Calculations on YSnF7 (P21) with hybrid DFT (HSE06) yield a theoretical direct gap Eg^dir of 7.49 eV.